Computed values

crystal & space group & case & method & remark & result \\
\hline
BaGaInMg₂ & I4mm, #107 & Cᵢ⁰ defect, relative to the pure elements, supercell of 25 atoms & HSE06 & doubtful: it includes the strain energy of another functional's geometry & formation energy 2.25 eV \\
Ag₂F₇InMg & Imma, #74 & Al_{In} defect, 1 of 4 replaced & HSE06 & - & calculated maximum bandgap in the neighbourhood of the Fermi energy 3.439 eV; calculated energy of the lowest unoccupied state relative to the highest occupied state 3.439 eV \\